DFT results

With r²SCAN+U, we obtain for SrLaFeSnO6 in #7 a number of electrons in occupied 5d states per La atom of 1.2, a barycentre of the filled part of the La 5d band referenced to the valence band edge Ev of -2.62 eV, a number of electrons in occupied 4f states per La atom of 0.2, a barycentre of the filled part of the La 4f band referenced to the valence band edge Ev of -1.80 eV, a number of electrons in occupied 3d states per Fe atom of 5.6 and a barycentre of the filled part of the Fe 3d band referenced to the valence band edge Ev of -5.56 eV.
With r2SCAN, we obtain for Ga5Al2 in #127 a number of electrons in occupied 4s states per Ga atom of 1.2, an occupied Ga 4s band center relative to the Fermi level of -5.57 eV, a number of electrons in occupied 4p states per Ga atom of 1.9, an occupied Ga 4p band center relative to the Fermi level of -4.07 eV, a number of electrons in occupied 3p states per Al atom of 1.8 and an occupied Al 3p band center relative to the Fermi level of -5.44 eV.
With r²SCAN+rVV10, we obtain for Tl5PSe4Br2 in #38 a number of electrons in occupied 6s states per Tl atom of 1.9, a barycentre of the filled part of the Tl 6s band referenced to the valence band edge Ev of -4.51 eV, a number of electrons in occupied 6p states per Tl atom of 1.0, a number of electrons in occupied 3p states per P atom of 3.0, a number of electrons in occupied 4p states per Se atom of 4.4 and a barycentre of the filled part of the Se 4p band referenced to the valence band edge Ev of -2.31 eV.
Calculations on SrCu4AsP2 in #123 with r2SCAN yield a number of electrons in occupied 3p states per P atom of 4.2 and an occupied P 3p band center relative to the Fermi level of -4.29 eV.
Calculations on AlSb2Se2Cl4 in #2 with r²SCAN+rVV10 yield a number of electrons in occupied 3p states per Al atom of 1.5, a number of electrons in occupied 5s states per Sb atom of 1.9, a barycentre of the filled part of the Sb 5s band referenced to the valence band edge Ev of -8.48 eV, a number of electrons in occupied 5p states per Sb atom of 2.5, a number of electrons in occupied 4p states per Se atom of 4.3 and a barycentre of the filled part of the Se 4p band referenced to the valence band edge Ev of -2.92 eV.
With r2SCAN, we obtain for Ge2TeS in P21/m a number of electrons in occupied 4s states per Ge atom of 1.9, a barycentre of the filled part of the Ge 4s band referenced to the valence band edge Ev of -7.29 eV, a number of electrons in occupied 4p states per Ge atom of 2.0, a number of electrons in occupied 5s states per Te atom of 1.8, a barycentre of the filled part of the Te 5s band referenced to the valence band edge Ev of -11.36 eV and a number of electrons in occupied 5p states per Te atom of 4.1.
With r2SCAN, we obtain for SrPt4Ge12 in #204 a number of electrons in occupied 5d states per Pt atom of 8.9, an occupied Pt 5d band center relative to the Fermi level of -3.81 eV, a number of electrons in occupied 4s states per Ge atom of 1.5, an occupied Ge 4s band center relative to the Fermi level of -8.17 eV, a number of electrons in occupied 4p states per Ge atom of 2.6 and an occupied Ge 4p band center relative to the Fermi level of -3.17 eV.
With r2SCAN, we obtain for NH4Li2Be2F7 in #62 a number of electrons in occupied 2p states per N atom of 4.2, a barycentre of the filled part of the N 2p band referenced to the valence band edge Ev of -5.27 eV, a number of electrons in occupied 1s states per H atom of 0.4, a barycentre of the filled part of the H 1s band referenced to the valence band edge Ev of -5.28 eV, a number of electrons in occupied 2p states per F atom of 5.7 and a barycentre of the filled part of the F 2p band referenced to the valence band edge Ev of -1.30 eV.
With r2SCAN, we obtain for iridium (Ir) a number of electrons in occupied 5d states per Ir atom of 7.8 and an occupied Ir 5d band center relative to the Fermi level of -4.02 eV.
Calculations on YSc3C2Se2 in #156 with r2SCAN yield a number of electrons in occupied 4d states per Y atom of 1.9, a number of electrons in occupied 3d states per Sc atom of 1.7, a number of electrons in occupied 2p states per C atom of 3.5, an occupied C 2p band center relative to the Fermi level of -1.67 eV, a number of electrons in occupied 4p states per Se atom of 4.7 and an occupied Se 4p band center relative to the Fermi level of -3.49 eV.
With r2SCAN, we obtain for Ti4AgGaC2 in #194 a number of electrons in occupied 3d states per Ti atom of 2.8, an occupied Ti 3d band center relative to the Fermi level of -2.24 eV, a number of electrons in occupied 4d states per Ag atom of 9.8, an occupied Ag 4d band center relative to the Fermi level of -4.79 eV, a number of electrons in occupied 4s states per Ga atom of 1.2 and an occupied Ga 4s band center relative to the Fermi level of -5.84 eV.
Calculations on CeAsOSe2 in #11 with r2SCAN yield a number of electrons in occupied 4p states per As atom of 2.5, an occupied As 4p band center relative to the Fermi level of -4.26 eV, a number of electrons in occupied 2p states per O atom of 4.7, an occupied O 2p band center relative to the Fermi level of -4.44 eV, a number of electrons in occupied 4p states per Se atom of 4.3 and an occupied Se 4p band center relative to the Fermi level of -3.20 eV.